Computed values

[r2SCAN] zinc-blende GaP, Be incorporated on the Ga sublattice (Be_Ga), charge -1, atom: P with 1 Be at 2.21 Å and 3 Ga at 2.35 Å, 2.2 Å from the defect: P Bader charge q (ground state) = -1.02 e, shift in the QTAIM atomic charge of P from its value in the defect-free crystal = -0.22 e
[r2SCAN] zinc-blende ZnS, P incorporated on the S sublattice (P_S), charge +3, atom: P with 2 S at 2.17 to 2.18 Å and 2 Zn at 2.35 to 2.47 Å, part of the defect: P Bader charge q (ground state) = 0.18 e